Calculated properties

| Formula | Case | Theory | Remark | Reactive adsorption energy from the gas (negative if exothermic) [eV] |
|---|---|---|---|---|
| NF3 adsorbed on bare rutile SnO2(110) | coverage 0.78 per nm², reacted: split into NO (with O from the surface, unbound) and 3 × F (on Sn), 3 F-N bonds opened | HSE06-D3//r²SCAN+rVV10 | not checked against measurements; depends on the slab's thickness; other products may be lower | -6.09 |
| bare m-ZrO2(-111) with adsorbed SiH3Cl | coverage 0.75 per nm², reacted: split into SiH3 (on O) and Cl (on Zr), 1 Si-Cl bond opened | rev-vdW-DF2//r²SCAN+rVV10 | not checked against measurements; other products may be lower | -2.00 |
| acetylacetone (enol) adsorbed on bare tetragonal SrTiO3(001), TiO2-ended | coverage 0.83 per nm², reacted: split into C5H7O2 (on Ti) and H (on O), 1 O-H bond opened | ωB97M-V//r²SCAN+rVV10 | the real surface's reconstruction is left out; other products may be lower | -2.60 |
| ClF3 adsorbed on bare In0.5Ga0.5As(110) | coverage 0.69 per nm², reacted: split into Cl (on As and In), F (on Ga), F (on In) and F (on Ga and In), 3 Cl-F bonds opened | rev-vdW-DF2//r²SCAN+rVV10 | the same calculation in r2SCAN+rVV10 missed its lab check; the alloy is an ordered stand-in; other products may be lower | -8.18 |
| Hf(NMe2)4 adsorbed on GaAs(110), with one OH on each top Ga and one H on each top As | coverage 0.74 per nm², reacted: HfC8H26N4 (with H2 from the surface, on O) | r²SCAN+rVV10 | not checked against measurements; the surface is metastable, as it has a lower form; other products may be lower | -4.11 |
| Ta(NtBu)(NEt2)3 adsorbed on hydroxylated β-Ga2O3(010), with 5.8 terminal OH and 5.8 bridging OH per nm² | coverage 0.49 per nm², reacted: TaC16H40N4 (with H from the surface, on O) | RPBE-D3//r²SCAN+rVV10 | not checked against measurements; other products may be lower | -1.84 |
| hexafluoroacetylacetone (enol) adsorbed on bare monoclinic HfO2(001) | coverage 0.95 per nm², reacted: split into C5HO2F6 (on Hf and O) and H (on O), 1 O-H bond opened | RPBE-D3//r²SCAN+rVV10 | not checked against measurements; the surface is metastable, as it has a lower form; other products may be lower | -2.75 |
| Si2H6 on the bare (0001) facet of hexagonal La2O3 | coverage 0.83 per nm², reacted: split into SiH3 (on O) and SiH3 (on La), 1 Si-Si bond opened | RPBE-D3//r²SCAN+rVV10 | not checked against measurements; other products may be lower | -0.55 |
| clean GaSb(110) with adsorbed O3 | coverage 0.63 per nm², reacted: split into 3 × O (on Ga and Sb), 2 O-O bonds opened | HSE06-D3//r²SCAN+rVV10 | the same calculation in r2SCAN+rVV10 missed its lab check; other products may be lower | -7.52 |
| Hf(NEtMe)4 adsorbed on bare TiN(111), ending in Ti | coverage 0.68 per nm², reacted: split into HfC12H29N4 (on Ti) and 3 × H (on Ti), 4 C-H bonds opened and 1 Hf-H bond formed | rev-vdW-DF2 | the same calculation in r2SCAN+rVV10 missed its lab check; other products may be lower | -8.55 |
| MoO2Cl2 adsorbed on GaN(0001), with H on three in four of the top Ga atoms | coverage 0.95 per nm², reacted: MoO2HCl2 (with H from the surface, on Ga and H) | r²SCAN+rVV10 | not checked against measurements; the slab has an unscreened polarization field; other products may be lower | -2.07 |
| CF2 adsorbed on Ge(111), with one H on each top Ge atom | coverage 0.80 per nm², reacted: CHF2 (with H from the surface, on Ge) | r²SCAN+rVV10 | not checked against measurements; other products may be lower | -2.71 |
| HCOOH adsorbed on fluorinated bixbyite In2O3(111), with 3.4 bridging F per nm² | coverage 0.56 per nm², reacted: split into CHO2 (on In) and H (on O), 1 O-H bond opened | HSE06-D3//r²SCAN+rVV10 | not checked against measurements; other products may be lower | -1.85 |
| HBr/zb-ZnS(110) (clean) | coverage 0.82 per nm², reacted: split into Br (on Zn) and H (on S), 1 Br-H bond opened | r²SCAN+rVV10 | this method missed its lab check; other products may be lower | -0.67 |
| SiH2I2/β-Si3N4(0001) adsorption system, bare surface | coverage 0.67 per nm², reacted: split into SiH2I (on N and Si) and I (on Si), 1 I-Si bond opened | HSE06-D3//r²SCAN+rVV10 | not checked against measurements; the surface is metastable, as it has a lower form; other products may be lower | -4.31 |
| SiH2(NEt2)2 adsorbed on fluorinated rutile TiO2(110), with 5.2 terminal F and 5.2 bridging F per nm² | coverage 0.65 per nm², reacted: SiC8H22N2F (with F from the surface, unbound), 1 Si-H bond opened and 1 N-H bond formed | rev-vdW-DF2//r²SCAN+rVV10 | not checked against measurements; electrons probably enter the slab's conduction band, so it's sensitive to the cell and method; depends on the slab's thickness; the surface is metastable, as it has a lower form; other products may be lower | -3.49 |
| Si2Cl6 on fluorinated cubic bixbyite Y2O3(111) with F_br at 3.1 nm⁻² | coverage 0.52 per nm², reacted: split into Si2Cl5 (on O and Y) and Cl (on Y), 1 Si-Cl bond opened | HSE06-D3//r²SCAN+rVV10 | not checked against measurements; other products may be lower | -5.00 |
| Si2Cl6 adsorbed on bare Cu(100) | coverage 0.99 per nm², reacted: split into Si2Cl5 (on Cu) and Cl (on Cu), 1 Si-Cl bond opened | vdW-DF2 | the same calculation in r2SCAN+rVV10 missed its lab check; other products may be lower | -1.17 |
| hexafluorobutadiene adsorbed on bare θ-TaN(0001), ending in Ta | coverage 1.12 per nm², reacted: split into C4F3 (on Ta) and 3 × F (on Ta), 3 C-F bonds opened | vdW-DF2 | the same calculation in r2SCAN+rVV10 missed its lab check; the surface is metastable, as it has a lower form; other products may be lower | -12.23 |
| adsorbed PH3 on bare Ru(10-10) | coverage 1.09 per nm², reacted: split into PH (on Ru) and 2 × H (on Ru), 2 P-H bonds opened | vdW-DF2 | the same calculation in r2SCAN+rVV10 missed its lab check; other products may be lower | -2.27 |
| OH adsorbed on an α-cristobalite SiO2(101) slab carrying 4.9 OCH3 per nm² | coverage 0.61 per nm², reacted: OH2 (with H from the surface, unbound) | HSE06-D3//r²SCAN+rVV10 | not checked against measurements; other products may be lower | -1.26 |
| SiHMe3 adsorbed on bare wurtzite ZnO(10-10) | coverage 0.75 per nm², reacted: split into SiC3H9 (on O) and H (on Zn), 1 Si-H bond opened | HSE06-D3//r²SCAN+rVV10 | not checked against measurements; other products may be lower | -1.81 |
| RuO4 on a Si(100)-(2×1) slab whose dimer atoms each carry one F | coverage 0.85 per nm², reacted: split into RuO2 (on Si) and 2 × O (on Si), 2 Ru-O bonds opened | RPBE-D3//r²SCAN+rVV10 | not checked against measurements; other products may be lower | -6.32 |
| atomic N adsorbed on chlorinated α-Al2O3(0001), with 5.1 terminal Cl and 5.1 bridging OH per nm² | coverage 0.73 per nm², reacted: NHCl (with HCl from the surface, on Al) | ωB97M-V//r²SCAN+rVV10 | not checked against measurements; other products may be lower | -1.79 |